Computed values

At the GGA-PBEsol level, SrPt4Ga2 intermetallic (space group P42/mnm) shows a density of states within about 0.4 eV of the Fermi level of 0.379 states/eV per atom. At the GGA-PBEsol level, the (110) surface plane of Ru2Co2CuAl5 intermetallic (space group P4/mmm) (8.4 Å thin film) shows a work function of 4.90 eV. According to HSE, the (11-20) surface plane of C40 TaSi2 (space group P6422) (3.2 Å thin film) (remark: doubtful) has a density of states within about 0.2 eV of the Fermi level of 0.292 states/eV per atom. At the PBEsol+D3 level, Au2HgGeS4 (space group Pmn21) (remark: doubtful: it includes the strain energy of another functional's geometry) shows a formation energy of -0.14 eV/atom.